CH₃C(O)OOH + Si(OH)₃(SiF₃) → CH₃COOH + Si(OH)₃(OSiF₃) (in water), undissociated molecules at 1 mol/L in pure water, no explicit solvent by ωB97M-V/C-PCM//B3LYP-D4 (remark: checked against only a few measurements) => free energy of reaction ΔGr (T = 25 °C) -584.3 kJ/mol
NH₂OH + GeH₂(OH)(SiH₃) → GeH₂(OH)(ONH₂) + SiH₄ (in water), undissociated molecules at 1 mol/L in pure water, no explicit solvent by ωB97M-V/C-PCM//B3LYP-D4 (remark: checked against only a few measurements) => free energy of reaction ΔGr (T = 25 °C) -26.1 kJ/mol
HF + Si(OH)₂(CH₂OH)(OSiH₃) → SiF(OH)₂(CH₂OH) + SiH₃(OH) (in water), undissociated molecules at 1 mol/L in pure water, no explicit solvent by PBE0-D3(BJ)/SMD//B3LYP-D4 (remark: checked against only a few measurements; the continuum hydrates HF too weakly) => free energy of reaction ΔGr (T = 25 °C) -29.9 kJ/mol
S(O)₂(OH)(OOH) + Si(OH)₃(GeH₃) → H₂SO₄ + Si(OH)₃(OGeH₃) (in water), undissociated molecules at 1 mol/L in pure water, no explicit solvent by ωB97M-V/SMD//B3LYP-D4 (remark: checked against only a few measurements) => free energy of reaction ΔGr (T = 25 °C) -492.0 kJ/mol, Eel(products) − Eel(reactants) -498.9 kJ/mol
the aqueous reaction Si(CH3)2(CH2Cl)(OSiH3) + H2O → Si(OH)(CH3)2(CH2Cl) + SiH3(OH), undissociated molecules at 1 mol/L in pure water, no explicit solvent by DLPNO-CCSD(T)/CBS//B3LYP-D4 plus ωB97M-V/SMD solvation (remark: checked against only a few measurements) => free energy of reaction ΔGr (T = 25 °C) 9.5 kJ/mol
aqueous reaction H3PO4 + [SiF3(OAl(OH)3)]⁻ → SiF3(OP(O)(OH)2) + [Al(OH)4]⁻, undissociated molecules at 1 mol/L in pure water, no explicit solvent by ωB97M-V/SMD//B3LYP-D4 (remark: checked against only a few measurements) => free energy of reaction ΔGr (T = 25 °C) 65.9 kJ/mol, Eel(products) − Eel(reactants) 68.8 kJ/mol
the aqueous reaction S(O)2(OH)(OOH) + GeH(OH)(SiH3)2 → H2SO4 + GeH(OH)(SiH3)(OSiH3), undissociated molecules at 1 mol/L in pure water, no explicit solvent by ωB97M-V/C-PCM//B3LYP-D4 (remark: checked against only a few measurements) => free energy of reaction ΔGr (T = 25 °C) -467.7 kJ/mol
H₂O₂ + AlCl₂(SbH₂)(H₂O) → H₂O + AlCl₂(OSbH₂)(H₂O) (in water), undissociated molecules at 1 mol/L in pure water, no explicit solvent by LC-ωPBE-D3(BJ)/SMD//B3LYP-D4 (remark: checked against only a few measurements) => free energy of reaction ΔGr (T = 25 °C) -434.1 kJ/mol
the aqueous reaction NH2OH + SiH3(GeH3) → GeH3(ONH2) + SiH4, undissociated molecules at 1 mol/L in pure water, no explicit solvent by PBE0-D3(BJ)/SMD//B3LYP-D4 (remark: checked against only a few measurements) => free energy of reaction ΔGr (T = 25 °C) 12.1 kJ/mol
aqueous H₂O + SiF₃(OGa(OH)₂(H₂O)) reaction that gives SiF₃(OH) + Ga(OH)₃(H₂O), undissociated molecules at 1 mol/L in pure water, no explicit solvent by ωB97M-V/C-PCM//B3LYP-D4 (remark: checked against only a few measurements) => free energy of reaction ΔGr (T = 25 °C) 20.9 kJ/mol
H₂O(aq) + Al(OH)₂(OAlCl₂(H₂O))(H₂O)(aq) → AlCl₂(OH)(H₂O)(aq) + Al(OH)₃(H₂O)(aq), undissociated molecules at 1 mol/L in pure water, no explicit solvent by ωB97M-V/C-PCM//B3LYP-D4 (remark: checked against only a few measurements) => free energy of reaction ΔGr (T = 25 °C) 46.5 kJ/mol
the aqueous reaction H2O + Si(OH)3(SiF3) → SiH(OH)3 + SiF3(OH), undissociated molecules at 1 mol/L in pure water, no explicit solvent by PBE0-D3(BJ)/SMD//B3LYP-D4 (remark: checked against only a few measurements) => free energy of reaction ΔGr (T = 25 °C) -118.0 kJ/mol
aqueous H₂O₂ + Si(OH)₃(OSiF₂(OH)) reaction that gives SiF₂(OH)(OOH) + Si(OH)₄, undissociated molecules at 1 mol/L in pure water, no explicit solvent by DLPNO-CCSD(T)/CBS//B3LYP-D4 plus ωB97M-V/SMD solvation (remark: checked against only a few measurements) => free energy of reaction ΔGr (T = 25 °C) 33.5 kJ/mol
aqueous H₂O₂ + Al(NH₂)₂(NH₃)(NHAl(NH₂)₂(NH₃)) reaction that gives Al(NH₂)₂(NH₃)(OOH) + Al(NH₂)₃(NH₃), undissociated molecules at 1 mol/L in pure water, no explicit solvent by DLPNO-CCSD(T)/CBS//B3LYP-D4 plus ωB97M-V/SMD solvation (remark: checked against only a few measurements) => free energy of reaction ΔGr (T = 25 °C) -49.4 kJ/mol
aqueous reaction HOOCCOOH + Mo(O)2(OH)(OMo(O)2(OH)) → Mo(O)2(OH)(OC(O)(C(O)(OH))) + Mo(O)2(OH)2, undissociated molecules at 1 mol/L in pure water, no explicit solvent by ωB97M-V/C-PCM//B3LYP-D4 (remark: checked against only a few measurements) => free energy of reaction ΔGr (T = 25 °C) 30.1 kJ/mol
H₂O + Ti(OH)₃(OSiF₃) → SiF₃(OH) + Ti(OH)₄ (in water), undissociated molecules at 1 mol/L in pure water, no explicit solvent by LC-ωPBE-D3(BJ)/SMD//B3LYP-D4 (remark: checked against only a few measurements) => free energy of reaction ΔGr (T = 25 °C) 19.3 kJ/mol
H₂O₂(aq) + Ga(OH)₂(OGaCl₂(H₂O))(H₂O)(aq) → GaCl₂(OOH)(H₂O)(aq) + Ga(OH)₃(H₂O)(aq), undissociated molecules at 1 mol/L in pure water, no explicit solvent by PBE0-D3(BJ)/SMD//B3LYP-D4 (remark: checked against only a few measurements) => free energy of reaction ΔGr (T = 25 °C) 59.1 kJ/mol
aqueous reaction SiF3(CH=CH2) + HF → CH2(=CH2) + SiF4, undissociated molecules at 1 mol/L in pure water, no explicit solvent by LC-ωPBE-D3(BJ)/SMD//B3LYP-D4 (remark: checked against only a few measurements; the continuum hydrates HF too weakly) => free energy of reaction ΔGr (T = 25 °C) -96.7 kJ/mol
H₂O + AlCl₂(SbH₂)(H₂O) → AlCl₂(OH)(H₂O) + SbH₃ (in water), undissociated molecules at 1 mol/L in pure water, no explicit solvent by r²SCAN-D4/SMD//B3LYP-D4 (remark: checked against only a few measurements) => free energy of reaction ΔGr (T = 25 °C) -86.1 kJ/mol
H₂O₂ + Ge(OH)₂(GeH₃)(OGeH₃) → Ge(OH)₂(OOH)(GeH₃) + GeH₃(OH) (in water), undissociated molecules at 1 mol/L in pure water, no explicit solvent by PBE0-D3(BJ)/SMD//B3LYP-D4 (remark: checked against only a few measurements) => free energy of reaction ΔGr (T = 25 °C) 10.8 kJ/mol